Computed values

a rhombohedral Ag3AsS3(11-20)/trigonal CaMg2As2(10-11) stack was studied in r²SCAN+rVV10, where its ideal work of separation (W_sep) equals 0.964 J/m^2, its shortest nearest-neighbor distance across the interface equals 2.44 Å and its interface dipole (ID) equals 1.39 eV.

a tetragonal Sn(100)/hexagonal Pt2Ge(11-21) stack was studied in r²SCAN+rVV10, where its ideal work of separation (W_sep) equals 1.93 J/m^2, its shortest nearest-neighbor distance across the interface equals 2.65 Å and its contact potential equals -1.17 eV.